The reaction NH3(g) + CH3* → NH2* + CH4(g) (exchange with a surface group; the molecule's H atom bonds to the surface group's C atom, and the rest of the molecule stays on the surface) at a surface In atom on otherwise uncovered (11-20) surface of InN (adjacent N-H group, surface supercell of 1.40 nm²) was studied in r2SCAN+rVV10, where its H-C distance at the transition state (a bond that the reaction forms) equals 1.31 Å, its N-H distance at the transition state (a bond that the reaction breaks) equals 1.51 Å, its In-C distance at the transition state (a bond that the reaction breaks) equals 2.40 Å and its lower bound on the transition state's imaginary frequency equals 1097 cm-1.
The reaction Si* + 2 Zn(CH3)2(g) → [2 Zn in Si's place]* + Si(CH3)4(g) at a top Si atom (originally bonded to 4 O) on a-SiO2 with 1.4 free OH/nm² (1.45 nm² surface cell) was studied in RPBE//r2SCAN+rVV10 (remark: not checked against measurements; another Si also takes a fifth neighbour, which the equation doesn't show; one patch of a glass that a learned potential made; the site is in a strained three-membered ring; the surface is metastable, as it has a lower form), where its reaction energy of the conversion equals 0.95 eV.